{"compound": "wurtzite SiGe", "space_group": "P63mc", "system": "-2.25% uniaxial strain along [1-100]", "method": "HSE06", "remark": "doubtful: the step to a band edge, which was taken from another method's bands, may not hold here", "calculated lowest direct band-gap energy E_dir [eV]": 1.132}